{"formula": "Nb2KRbO6", "sg": "Amm2, no. 38", "case": "2 + 2 superlattice", "xc": "PBEsol", "mean electron effective mass [electron masses]": 0.51}
{"formula": "HfTiZr2S2Se6", "sg": "Pm", "case": "1 + 1 superlattice", "xc": "OFR2", "remark": "doubtful", "mean electron effective mass [electron masses]": 0.52}
{"formula": "GaLaTeSe", "sg": "Pm, no. 6", "case": "2 + 2 superlattice", "xc": "TPSS", "remark": "doubtful", "mean electron effective mass [electron masses]": 0.59}
{"formula": "Ag2KFrTe2", "sg": "P-3m1, no. 164", "xc": "MS-B86bl", "mean electron effective mass [electron masses]": 0.07}
{"formula": "Ca2LiNaCl6", "sg": "R3, no. 146", "case": "1 + 1 superlattice", "xc": "PBEsol", "mean electron effective mass [electron masses]": 0.42}
{"formula": "SnZnAsP", "sg": "P-4, no. 81", "case": "2 + 2 superlattice", "xc": "r²SCAN", "mean electron effective mass [electron masses]": 0.06}
{"formula": "RbHTe", "sg": "P2_1/m, no. 11", "xc": "PBEsol", "mean electron effective mass [electron masses]": 0.38}
{"formula": "ZnRbP", "sg": "P6_3/mmc, no. 194", "xc": "r²SCAN", "remark": "doubtful", "mean electron effective mass [electron masses]": 0.19}
{"formula": "Cu2ScAlO4", "sg": "R-3m", "case": "1 + 1 superlattice", "xc": "r²SCAN", "mean electron effective mass [electron masses]": 0.63}
{"formula": "Sn4Pb2S4TeSe", "sg": "Cm, no. 8", "case": "2 + 2 superlattice", "xc": "r²SCAN", "mean electron effective mass [electron masses]": 0.52}
{"formula": "SrLiCuO2", "sg": "P-4m2", "case": "2 + 2 superlattice", "xc": "vdW-DF2", "mean electron effective mass [electron masses]": 0.71}
{"formula": "Al2YLaO6", "sg": "P4/mmm, no. 123", "case": "2 + 2 superlattice", "xc": "r²SCAN", "mean electron effective mass [electron masses]": 0.52}